Computed values

Task: estimate the HSE result for FeCdC2O6 [R-3].
Answer: maximum local spin moment 3.705 μ_B

Q: What does PBE+U give for CoLiKO2 [C2/m]?
A: The maximum local spin moment is 2.580 μ_B.